DFT results

A neutral vacancy on the Te sublattice (2-fold site) in TaPtTe5 [P21/m, monoclinic] (28-atom cell, from the pure elements) was studied in rVV10, where its energy of formation equals 1.66 eV. Within DFT (LDA), RuRhTe4 (001) [P21/c, monoclinic] (12.8 Å film) is found to have an E_vac − E_F of 4.79 eV. Within optPBE-vdW, ordered Hf0.5Zr0.5S2 [Cm, monoclinic] (remark: doubtful: it includes the strain energy of another functional's geometry) is found to have an enthalpy of formation of -1.74 eV/atom. Ir substituting for Co in VCo3 [Pm-3m] (1 in 24) was studied in DFT-PBEsol, where its ΔE_sub equals -0.29 eV.